Computed values

An Al-on-Si substitution in Pd5SnSi in P4/mmm, no. 123 (1 in every 4 substituted) was studied in r2SCAN, where its a-axis length equals 3.991 Å, its cell length c equals 6.919 Å, its mean distance between the dopant and its 8 nearest neighbours equals 2.488 Å and its lattice volume change on a per-atom basis equals 0.621 %. A (0 0 1)-oriented surface of Ca2MnN3 in P-1, no. 2 (film thickness 11.5 Å) was studied in r2SCAN, where its E_vac − E_VBM equals 3.09 eV. Within rev-vdW-DF2, Sr2Te3Se in P1, no. 1 is found to have a calculated bandgap of 0.00 eV. Pd12CuSn6 in R-3 was studied in r2SCAN-L, where its near-Fermi-level density of states (DOS, window half-width ≈ 0.4 eV) equals 0.371 states/eV per atom. Within PBEsol, the (110) surface of In2AlAs3 in C2221 (5.6 Å film) is found to have a surface energy of 0.71 J/m². Within PET-MAD-S 1.6 (machine-learned potential), a Ga-on-Sn substitution (site 1 of 2) in La12InSn3 in P4/mmm, no. 123 (1 in every 6 substituted) is found to have a ΔE_sub of 0.23 eV. Within r2SCAN, a (0 0 1)-oriented surface of Zr2Zn3 in Cmcm, no. 63 (film thickness 8.4 Å) is found to have a near-Fermi-level density of states (DOS, window half-width ≈ 0.2 eV) of 1.120 states/eV per atom. A (0 1 0)-oriented surface of GaTaO4 in Pna21, no. 33 (film thickness 13.9 Å) was studied in HSE06, where its conduction band minimum below the vacuum level equals 4.30 eV.